Task: estimate the PBEsol+DMFT at 600 K, paramagnetic result for MnZnNa3O5 in P1, no. 1 (double counting: following, kelvin: 600).
Answer: PM-state E_gap (DMFT) 1.3 eV, largest dynamically screened local magnetic moment along a single axis in the paramagnetic phase (DMFT) 1.9 Bohr magnetons and largest instantaneous local magnetic moment along one axis from DMFT 2.34 Bohr magnetons

Task: estimate the PBEsol+DMFT at 600 K, paramagnetic result for Sr2CrRuO6 in R-3 (double counting: following, kelvin: 600).
Answer: PM-state E_gap (DMFT) 1.3 eV, largest dynamically screened local magnetic moment along a single axis in the paramagnetic phase (DMFT) 2.8 Bohr magnetons and largest instantaneous local magnetic moment along one axis from DMFT 3.01 Bohr magnetons

Q: What does PBEsol+DMFT at 600 K, paramagnetic give for ferroferric oxide in I41/amd, no. 141 (double counting: following, kelvin: 600)?
A: The PM-state E_gap (DMFT) is 3.8 eV, the largest dynamically screened local magnetic moment along a single axis in the paramagnetic phase (DMFT) is 4.8 Bohr magnetons and the largest instantaneous local magnetic moment along one axis from DMFT is 4.77 Bohr magnetons.

Task: estimate the PBEsol+DMFT at 600 K with a fixed double counting, paramagnetic result for AlFe3Ti2 in P63/mmc, no. 194 (double counting: fixed, kelvin: 600).
Answer: PM-state E_gap (DMFT) 0.0 eV, DMFT mass enhancement 2.4, Sommerfeld constant per formula unit calculated within DMFT 99.9 mJ/(mol K²), largest dynamically screened local magnetic moment along a single axis in the paramagnetic phase (DMFT) 1.0 Bohr magnetons and largest instantaneous local magnetic moment along one axis from DMFT 1.99 Bohr magnetons

Task: estimate the PBEsol+DMFT at 600 K with U = 6.9 eV and a fixed double counting, paramagnetic result for Fe4Zr8B in Fd-3m, no. 227 (u: 6.9, double counting: fixed, kelvin: 600).
Answer: PM-state E_gap (DMFT) 0.0 eV, DMFT mass enhancement 1.3, Sommerfeld constant per formula unit calculated within DMFT 40.3 mJ/(mol K²), largest dynamically screened local magnetic moment along a single axis in the paramagnetic phase (DMFT) 0.5 Bohr magnetons and largest instantaneous local magnetic moment along one axis from DMFT 1.92 Bohr magnetons

Task: estimate the PBEsol+DMFT at 600 K with a fixed double counting, paramagnetic result for CrTiH4 in P4/mmm, no. 123 (double counting: fixed, kelvin: 600).
Answer: PM-state E_gap (DMFT) 0.0 eV, DMFT mass enhancement 3.0, Sommerfeld constant per formula unit calculated within DMFT 29.9 mJ/(mol K²), long-time local moment from DMFT 1.7 Bohr magnetons and DMFT instantaneous local magnetic moment 2.60 Bohr magnetons

Task: estimate the PBEsol+DMFT at 600 K, paramagnetic result for monoclinic Fe2BiKO5 (double counting: following, kelvin: 600).
Answer: PM-state E_gap (DMFT) 3.4 eV, largest dynamically screened local magnetic moment along a single axis in the paramagnetic phase (DMFT) 4.7 Bohr magnetons and largest instantaneous local magnetic moment along one axis from DMFT 4.69 Bohr magnetons
Experiment gives Fe2BiKO5 (phase not stated) a band gap of 1.6 eV.

Task: estimate the PBEsol+DMFT at 600 K, paramagnetic result for Ba2TiVO6 in P4/mmm (double counting: following, kelvin: 600).
Answer: PM-state E_gap (DMFT) 0.0 eV, DMFT mass enhancement 2.0, Sommerfeld constant per formula unit calculated within DMFT 22.2 mJ/(mol K²), largest dynamically screened local magnetic moment along a single axis in the paramagnetic phase (DMFT) 0.7 Bohr magnetons and largest instantaneous local magnetic moment along one axis from DMFT 1.60 Bohr magnetons